Q: What does r2SCAN+rVV10 give for a shorted metal/AlN/metal structure ((0001)-oriented wurtzite film, Ru(0001) electrodes) (8 cation planes thick, hcp Ru strained to fit the film, abrupt single-domain model, at the interface that the polarization points away from) (remark: not checked against measurements)?
A: The interplanar distance from the film's interfacial cation layer to the nearest electrode plane is 2.64 Å, the Δz$_{buckling}$ (first electrode layer) is 0.05 Å, the area-normalized Bader charge of the adjacent half-electrode is 2.92 e/nm², the Bader atomic charge averaged over the film's outermost N atoms is -2.08 e and the greatest out-of-plane protrusion of the film's N atoms past its interfacial cation layer is 0.61 Å.

Task: estimate the r2SCAN+rVV10 result for an orthorhombic (Pca2_1) Hf$_{0.5}$Zr$_{0.5}$O$_2$(001) ferroelectric capacitor with W(110) electrodes at zero bias (8 cation planes thick, ordered alloy, bcc W strained to fit the film, abrupt single-domain model, polarization counted from cubic fluorite, with 1/2 O removed and 1/2 N added for each outermost cation at its top interface, polarized toward the top interface, at the interface that the polarization points toward) (remark: not checked against measurements; the film reconstructed here).
Answer: interplanar distance from the film's interfacial cation layer to the nearest electrode plane 2.57 Å, Δz$_{buckling}$ (first electrode layer) 0.32 Å, area-normalized Bader charge of the adjacent half-electrode 1.70 e/nm², Bader atomic charge averaged over the film's outermost N atoms -1.56 e, Bader atomic charge averaged over the film's outermost O atoms -1.27 e and greatest out-of-plane protrusion of the film's N atoms past its interfacial cation layer 1.33 Å

Q: What does r2SCAN+rVV10 give for a T-phase (P4mm) KNbO$_3$ (001) layer between two grounded Pd (001) contacts (17 cation planes thick, ending in NbO2, fcc Pd strained to fit the film, abrupt single-domain model, at the interface that the polarization points away from) (remark: not checked against measurements)?
A: The interplanar distance from the film's interfacial cation layer to the nearest electrode plane is 2.25 Å, the Δz$_{buckling}$ (first electrode layer) is 0.00 Å, the area-normalized Bader charge of the adjacent half-electrode is -0.10 e/nm², the Bader atomic charge averaged over the film's outermost O atoms is -1.17 e and the greatest out-of-plane protrusion of the film's O atoms past its interfacial cation layer is 0.06 Å.

Task: estimate the r2SCAN+rVV10 result for a shorted PbTiO$_3$ FeCAP (P4mm phase, (001) orientation) with SrO-terminated SrRuO$_3$(001) on both sides (17 cation planes thick, ending in TiO2, cubic perovskite SrRuO3 strained to fit the film, abrupt single-domain model, with Hf in place of all the outermost cations at its top interface, polarized toward the top interface, at the interface that the polarization points toward) (remark: not checked against measurements).
Answer: interplanar distance from the film's interfacial cation layer to the nearest electrode plane 2.19 Å, Δz$_{buckling}$ (first electrode layer) 0.40 Å, area-normalized Bader charge of the adjacent half-electrode -1.26 e/nm², Bader atomic charge averaged over the film's outermost O atoms -1.34 e and greatest out-of-plane protrusion of the film's O atoms past its interfacial cation layer -0.38 Å

Q: What does r2SCAN+rVV10 give for (001)-oriented polar orthorhombic Hf$_{0.5}$Zr$_{0.5}$O$_2$ (space group Pca2_1) between short-circuited nitrogen-terminated VN(111) electrodes (8 cation planes thick, ordered alloy, rock-salt VN strained to fit the film, abrupt single-domain model, polarization counted from cubic fluorite, at the interface that the polarization points toward) (remark: not checked against measurements; an electrode reconstructed; the film reconstructed here)?
A: The interplanar distance from the film's interfacial cation layer to the nearest electrode plane is 2.04 Å, the Δz$_{buckling}$ (first electrode layer) is 0.97 Å, the area-normalized Bader charge of the adjacent half-electrode is -3.15 e/nm², the Bader atomic charge averaged over the film's outermost O atoms is -1.26 e and the greatest out-of-plane protrusion of the film's O atoms past its interfacial cation layer is 0.93 Å.

Q: What does r2SCAN+rVV10 give for a shorted capacitor of tetragonal (P4mm) PbTiO3 (001) between Pt(001) electrodes (17 cation planes thick, ending in PbO, at -1% biaxial strain, fcc Pt strained to fit the film, abrupt single-domain model, at the interface that the polarization points away from) (remark: not checked against measurements)?
A: The interplanar distance from the film's interfacial cation layer to the nearest electrode plane is 2.62 Å, the Δz$_{buckling}$ (first electrode layer) is 0.30 Å, the area-normalized Bader charge of the adjacent half-electrode is 0.92 e/nm², the Bader atomic charge averaged over the film's outermost O atoms is -1.04 e and the greatest out-of-plane protrusion of the film's O atoms past its interfacial cation layer is 0.50 Å.

Task: estimate the r2SCAN+rVV10 result for a T-phase (P4mm) KNbO$_3$ (001) layer between two grounded Al (001) contacts (16 cation planes thick, ending in NbO2 below and KO above, fcc Al strained to fit the film, abrupt single-domain model, polarized away from the top interface, at the interface that the polarization points away from) (remark: not checked against measurements; an electrode reconstructed).
Answer: interplanar distance from the film's interfacial cation layer to the nearest electrode plane 2.60 Å, Δz$_{buckling}$ (first electrode layer) 1.07 Å, area-normalized Bader charge of the adjacent half-electrode 4.22 e/nm², Bader atomic charge averaged over the film's outermost O atoms -1.51 e and greatest out-of-plane protrusion of the film's O atoms past its interfacial cation layer 0.32 Å

Task: estimate the r2SCAN+rVV10 result for a shorted capacitor of tetragonal (P4mm) PbTiO3 (001) between Rh-ended RhAl(001) electrodes (17 cation planes thick, ending in TiO2, CsCl-type RhAl strained to fit the film, abrupt single-domain model, at the interface that the polarization points toward) (remark: not checked against measurements; the electrode is strained by up to 7.8%).
Answer: interplanar distance from the film's interfacial cation layer to the nearest electrode plane 1.91 Å, Δz$_{buckling}$ (first electrode layer) 0.00 Å, area-normalized Bader charge of the adjacent half-electrode -0.69 e/nm², Bader atomic charge averaged over the film's outermost O atoms -1.20 e and greatest out-of-plane protrusion of the film's O atoms past its interfacial cation layer -0.25 Å

Q: What does r2SCAN+rVV10 give for an orthorhombic (Pca2_1) Hf$_{0.5}$Zr$_{0.5}$O$_2$(111) ferroelectric capacitor with Ru(0001) electrodes at zero bias (10 cation planes thick, ordered alloy, hcp Ru strained to fit the film, abrupt single-domain model, polarization counted from cubic fluorite, at the interface that the polarization points toward) (remark: not checked against measurements)?
A: The interplanar distance from the film's interfacial cation layer to the nearest electrode plane is 2.80 Å, the Δz$_{buckling}$ (first electrode layer) is 0.16 Å, the area-normalized Bader charge of the adjacent half-electrode is -0.73 e/nm², the Bader atomic charge averaged over the film's outermost O atoms is -1.27 e and the greatest out-of-plane protrusion of the film's O atoms past its interfacial cation layer is 0.79 Å.

Q: What does r2SCAN+rVV10 give for a T-phase (P4mm) BaTiO$_3$ (001) layer between two grounded Au (001) contacts (16 cation planes thick, ending in TiO2 below and BaO above, fcc Au strained to fit the film, abrupt single-domain model, polarized toward the top interface, at the interface that the polarization points away from) (remark: not checked against measurements)?
A: The interplanar distance from the film's interfacial cation layer to the nearest electrode plane is 2.52 Å, the Δz$_{buckling}$ (first electrode layer) is 0.00 Å, the area-normalized Bader charge of the adjacent half-electrode is 0.73 e/nm², the Bader atomic charge averaged over the film's outermost O atoms is -1.20 e and the greatest out-of-plane protrusion of the film's O atoms past its interfacial cation layer is 0.14 Å.

Q: What does r2SCAN+rVV10 give for a shorted capacitor of wurtzite AlN (0001) between Ta-ended TaC(111) electrodes (8 cation planes thick, rock-salt TaC strained to fit the film, abrupt single-domain model, at the interface that the polarization points toward) (remark: not checked against measurements)?
A: The interplanar distance from the film's interfacial cation layer to the nearest electrode plane is 2.38 Å, the Δz$_{buckling}$ (first electrode layer) is 0.00 Å, the area-normalized Bader charge of the adjacent half-electrode is 1.47 e/nm², the Bader atomic charge averaged over the film's outermost N atoms is -2.40 e and the greatest out-of-plane protrusion of the film's N atoms past its interfacial cation layer is -0.61 Å.

Q: What does r2SCAN+rVV10 give for a shorted capacitor of polar (Pca21) Hf0.5Zr0.5O2 (001) between Ti-ended TiN(111) electrodes (8 cation planes thick, ordered alloy, at -2% biaxial strain, rock-salt TiN strained to fit the film, abrupt single-domain model, polarization counted from cubic fluorite, at the interface that the polarization points away from) (remark: not checked against measurements)?
A: The interplanar distance from the film's interfacial cation layer to the nearest electrode plane is 2.78 Å, the Δz$_{buckling}$ (first electrode layer) is 0.18 Å, the area-normalized Bader charge of the adjacent half-electrode is 6.04 e/nm², the Bader atomic charge averaged over the film's outermost O atoms is -1.41 e and the greatest out-of-plane protrusion of the film's O atoms past its interfacial cation layer is 1.68 Å.